Computed values

HSE06 on r2SCAN geometries predicts that bulk BP (F-43m) in which S substitutes for 6.25% of the P (N_S = 2.7×10²¹ cm⁻³) (neutral dopants arranged periodically, fixed undoped r2SCAN cell, without spin-orbit interaction) (remark: this method missed its lab check) has a calculated change in the band gap on doping (between the host-like band edges) of -0.033 eV.
PBEsol on r2SCAN geometries gives a Re interstitial ($\mathrm{Re_{i}}$) in Ni3 Si1 (Pm$\bar{3}$m) (remark: not checked against measurements; it pushes an atom of Ni off its site) a solution energy (against bulk Re) of 5.12 eV.
HSE06-D3(BJ)//r2SCAN+rVV10 predicts that the reaction O-H* + Zr(MeCp)2Me(OMe) → O-Zr(MeCp)2(OMe)* + CH4 (first ligand exchange) on hydroxylated α-Al2O3(0001), with 15.3 bridging OH per nm² (1.37 nm² cell) (remark: crowded by its periodic images) has a calculated gap of the thin slab with its surface states (at the transition state) of 3.62 eV.
optB86b-vdW predicts that a 5-layer stack of BN in Ab Ca Bc Ca Ab stacking (stacking written from the bottom layer up, anion sites capitalized) (remark: not checked against measurements; this method probably binds layers somewhat too strongly) has an interlayer binding energy (per interface) of 25.54 meV/Å².
r2SCAN+rVV10 predicts that a gain peak (mostly the antisymmetric C-H stretch of CH3 bonded to C) in the infrared difference spectrum (after less before, reacting groups only, field normal to the surface, 20 cm-1 line width) of the step Si-H* + Hf(NEt2)4 → Si-Hf(NEt2)3* + HNEt2 on H-saturated Si(100)-2×1 (two H per dimer, one on each Si) (slab model with a cell area of 1.2 nm²) (remark: not checked against measurements; the product may have lower forms) has an infrared intensity gained (per cell, as that of one line of the same height) of 32 km/mol.
r2SCAN+rVV10//rev-vdW-DF2 predicts that the AlH(CH$_{3}$) adsorbate on the Al$_{3}$Sc(111) slab with mixed Al–Sc termination and a pre-existing adlayer of 4.3 N(CH$_{3}$)$_{2}$ units per nm² (periodic surface cell of 1.16 square nanometres) (remark: the same calculation in rev-vdW-DF2 missed its lab check on clean surfaces; the layer rearranges into a higher form than its reference, and a lower one may exist) has a formation energy (against Al(s) and CH4(g)) of -0.42 eV.
r²SCAN predicts that a Ga atom (bonded to 4 O; 3.66 Å from the defect) at an O vacancy (charge 0; the missing O was bonded to 3 Ga; nearest metals Ga at 1.6 Å, Ga at 2.5 Å, Zn at 2.6 Å, Ga at 2.6 Å and Ga at 3.3 Å) in non-crystalline In–Ga–Zn oxide with [In]:[Ga]:[Zn] = 1:3:2 (remark: not checked against measurements; a learned potential made the glass; with the core hole its sign may differ) has an initial-state Ga 1s binding-energy shift (relative to its element's mean in the defect-free film) of -0.11 eV and an initial-state Ga 1s binding-energy shift (relative to the same atom without the defect) of -0.38 eV.
RPBE gives Al/Al(111), single adatom at an A-type step with alternating Al and W edge atoms (remark: the same calculation in r2SCAN+rVV10 missed its lab check on barriers; the adatom is metastable, as it's lower once it enters or rearranges the surface; the added element's arrangement is assumed) a hopping barrier on the upper terrace of 0.213 eV and a Ehrlich-Schwoebel barrier by exchange (descent saddle less terrace saddle) of -0.082 eV.
r²SCAN gives Mg on Si's site at the C core of the basal 90° Shockley partial in SiC (P63mc) (4H polytype, Burgers vector 1/3⟨1-100⟩, line along ⟨11-20⟩, glide plane (0001), core structure: glide set, with the single-period reconstruction, one defect per 12.3 Å of line) (remark: not checked against measurements) a transition level above the bulk valence band (0/-1, at the core) of 1.03 eV, a transition level above the bulk valence band (-1/-2, at the core) of 1.24 eV, a transition level above the bulk valence band (+1/0, in the bulk) of 0.06 eV, a transition level above the bulk valence band (0/-1, in the bulk) of 0.43 eV and a transition level above the bulk valence band (-1/-2, in the bulk) of 0.89 eV.
r2SCAN+rVV10 predicts that a single Sb atom adsorbed on clean TaC(100) has a distance to the nearest C atom (at the easiest hop's saddle) of 2.62 Å, a height above the clean surface's outermost atom (at the easiest hop's saddle) of 2.11 Å, a Bader charge (at the easiest hop's saddle) of -0.07 e and a magnitude of its Hirshfeld spin moment (at the easiest hop's saddle) of 0.00 μB.
r²SCAN predicts that an O atom (bonded to 1 Ga and 3 Zn; 3.41 Å from the defect) at interstitial H (charge -1; as H on metal; nearest metals Zn at 1.7 Å, Zn at 1.7 Å, Zn at 3.2 Å, Ga at 3.3 Å and Ga at 3.3 Å) in amorphous oxide of Ga and Zn in the atomic ratio 1:1 (remark: such values missed their lab check; a learned potential made the glass; usually not the lowest form at this charge) has a quadrupole coupling C_Q of ¹⁷O of -2.72 MHz and a field-gradient asymmetry η of 0.76.
optB88-vdW on rev-vdW-DF2 geometries gives an ordered monolayer of the carboxylic acid C8H8O2 (R-COOH → RCOO* + H*, R = benzyl, H* on a surface anion) on pristine m-HfO$_{2}$($\bar{1}$11) (4.58 molecules/nm², 2 per cell) (remark: this kind of calculation missed its lab check; such changes were mostly too negative) a change in work function on coating (the step in the vacuum level, with no band bending) of -0.91 eV.